Relaxed structures from a DFT study of the reaction Ru(EtCp)(dmpd)* → Ru(cyclo[C(CH2CH3)CCHCHCH])(dmpd)* + H* on Ru(10-15) precovered with 5.9 NH per nm²

They can include metastable forms and reference structures, such as a clean host or a free molecule. Learned potentials proposed many of the starting structures, and made any amorphous part.

A slab (H10N10Ru100), relaxed in rev-vdW-DF2 with the first 50 atoms held:
120
Lattice="14.2115 0 0 -6.4626 11.9131 0 0 0 25" pbc="T T F"
Ru 7.378 0.919 6
Ru 6.086 3.301 6
Ru 4.793 5.684 6
Ru 3.501 8.067 6
Ru 2.208 10.449 6
Ru 0.273 0.148 6.134
Ru -1.02 2.53 6.134
Ru -2.312 4.913 6.134
Ru -3.605 7.296 6.134
Ru -4.897 9.678 6.134
Ru 4.793 1.058 6.803
Ru 3.501 3.441 6.803
Ru 2.208 5.824 6.803
Ru 0.916 8.206 6.803
Ru -0.377 10.589 6.803
Ru 11.899 0.287 6.937
Ru 10.607 2.67 6.937
Ru 9.314 5.053 6.937
Ru 8.022 7.435 6.937
Ru 6.729 9.818 6.937
Ru 2.208 1.198 7.607
Ru 0.916 3.581 7.607
Ru -0.377 5.963 7.607
Ru -1.669 8.346 7.607
Ru -2.962 10.729 7.607
Ru 9.314 0.427 7.741
Ru 8.022 2.81 7.741
Ru 6.729 5.192 7.741
Ru 5.437 7.575 7.741
Ru 4.144 9.957 7.741
Ru -0.377 1.338 8.411
Ru -1.669 3.72 8.411
Ru -2.962 6.103 8.411
Ru -4.254 8.485 8.411
Ru -5.547 10.868 8.411
Ru 6.729 0.567 8.544
Ru 5.437 2.949 8.544
Ru 4.144 5.332 8.544
Ru 2.852 7.714 8.544
Ru 1.559 10.097 8.544
Ru 11.25 1.477 9.214
Ru 9.957 3.86 9.214
Ru 8.665 6.242 9.214
Ru 7.372 8.625 9.214
Ru 6.08 11.008 9.214
Ru 4.144 0.706 9.348
Ru 2.852 3.089 9.348
Ru 1.559 5.471 9.348
Ru 0.267 7.854 9.348
Ru -1.026 10.237 9.348
Ru 8.669 1.645 10.016
Ru 7.376 4 10.006
Ru 6.106 6.388 10.04
Ru 4.778 8.771 10.005
Ru 1.57 0.844 10.144
Ru 0.273 3.236 10.128
Ru -1.022 5.615 10.124
Ru -2.309 7.994 10.126
Ru -3.605 10.377 10.14
Ru 3.513 11.136 10.071
Ru 6.083 1.77 10.79
Ru 4.792 4.138 10.801
Ru 3.498 6.533 10.789
Ru 2.204 8.898 10.767
Ru 0.904 11.283 10.761
Ru 13.168 0.968 10.941
Ru 11.886 3.347 10.911
Ru 10.628 5.761 10.949
Ru 9.284 8.131 10.919
Ru 8.034 10.521 10.932
Ru 3.455 1.888 11.601
Ru 2.15 4.265 11.626
Ru 0.875 6.609 11.626
Ru -0.44 9.038 11.631
Ru -1.728 11.386 11.612
Ru 10.583 1.135 11.733
Ru 9.338 3.476 11.845
Ru 8.014 5.931 11.849
Ru 6.76 8.235 11.829
Ru 5.454 10.714 11.802
Ru -0.439 4.447 12.331
Ru -1.6 6.834 12.31
Ru -2.961 9.123 12.337
Ru 0.972 2.123 12.368
Ru -4.145 11.588 12.379
Ru 7.968 1.164 12.488
Ru 5.286 6.017 12.499
Ru 4.047 8.37 12.631
Ru 6.58 3.562 12.655
Ru 2.803 10.806 12.689
Ru 5.38 1.411 13.245
Ru 12.543 2.189 13.181
N 8.237 4.462 13.2
Ru 11.34 4.642 13.212
Ru 2.849 6.128 13.226
Ru 10.096 6.977 13.22
Ru 1.509 8.519 13.201
N 5.72 9.285 13.181
Ru 8.751 9.306 13.194
Ru 0.218 10.97 13.215
Ru 7.497 11.8 13.216
Ru 4.141 3.808 13.274
N 10.585 2.638 13.381
N 8.016 7.409 13.414
N 0.016 1.691 14.084
N 3.089 9.359 14.098
N -5.056 11.022 14.081
N 1.808 11.901 14.088
H 10.077 2.336 14.223
H 8.58 4.646 14.155
H 6.009 9.428 14.156
H 7.494 7.147 14.263
N 5.633 3.05 14.399
N 10.697 5.788 14.628
H 0.395 1.966 14.997
H -4.612 11.225 14.984
H 8.55 0.129 15.066
H 3.395 9.528 15.064
H 5.915 3.202 15.373
H 10.934 5.92 15.619
